Computed values

Na₂SbB₃O₈ in P2₁/c by DFT-r2SCAN -> elastic tensor component C46 11.5 GPa
LaAuS₂ in C2/m by r²SCAN+rVV10 -> elastic tensor component C44 1.2 GPa, elastic tensor component C55 38.2 GPa, elastic tensor component C66 22.6 GPa, elastic tensor component C15 21.8 GPa, elastic tensor component C25 30.1 GPa, elastic tensor component C35 42.1 GPa